First-principles data

| Compound | Space group | Method | Remark | Computed DD-RSH-CAM direct–fundamental gap difference E$_{g}$,dir − E$_{g}$ [eV] |
|---|---|---|---|---|
| AlZn$_{2}$CuSe$_{4}$ | I-42m | DD-RSH-CAM with spin-orbit coupling | - | 0.00 |
| Al$_{3}$AsSe$_{3}$ | Cm | DD-RSH-CAM with spin-orbit coupling | - | 0.00 |
| double perovskite InBa$_{2}$SbO$_{6}$ | - | DD-RSH-CAM with spin-orbit coupling | - | 0.00 |
| chalcopyrite GaLiTe$_{2}$ | I-42d | DD-RSH-CAM with spin-orbit coupling | - | 0.19 |
| La$_{2}$Sr$_{2}$O$_{5}$ | Cmce | DD-RSH-CAM with spin-orbit coupling | - | 0.02 |
| delafossite GaCuO$_{2}$ | - | DD-RSH-CAM with spin-orbit coupling | - | 1.86 |
| B$_{4}$C | Cm | DD-RSH-CAM | - | 0.33 |
| 2H-AlCuO$_{2}$ | - | DD-RSH-CAM with spin-orbit coupling | - | 0.84 |
| MgSc2O4 | Imma | DD-RSH-CAM | - | 0.11 |
| GdFeO3-type AlErO$_{3}$ | - | DD-RSH-CAM | 4f levels left out | 0.00 |
| AgYTe$_{2}$ | P-42$_{1}$m | DD-RSH-CAM with spin-orbit coupling | - | 0.03 |
| InScTe$_{3}$ | R3m | DD-RSH-CAM with spin-orbit coupling | - | 0.21 |
| TiBi$_{2}$O$_{5}$ | Cmc2$_{1}$ | DD-RSH-CAM with spin-orbit coupling | - | 0.02 |
| BeCd$_{3}$Se$_{4}$ | P-43m | DD-RSH-CAM with spin-orbit coupling | - | 0.00 |
| AlCa$_{2}$SrN$_{3}$ | P2$_{1}$/c | DD-RSH-CAM with spin-orbit coupling | - | 0.24 |
| Cd$_{3}$TeO$_{6}$ | R-3 | DD-RSH-CAM with spin-orbit coupling | - | 0.05 |